| Formula | Space group | Functional | Remark | Energy of mixing from SnGeSe4 and SnSiSe4 in the P21/c structure [meV/atom] |
|---|---|---|---|---|
| Sn<sub>2</sub>SiGeSe<sub>8</sub> | P-1 | MACE-MPA-0 (machine-learned potential) | doubtful: the cell and its end members may not have kept one structure | 3.874 |